Computed values

Formula	Theory	Shortest nearest-neighbor distance across the interface [Å]	Interface dipole [eV]
NaCl-type LaBi (100)/hexagonal WS2 (0001) interface	r2SCAN+rVV10	3.27	-0.41
Cu3Au-type NbIr3 (110)/hexagonal CuScO2 (11-20) interface	r2SCAN+rVV10	1.92	0.94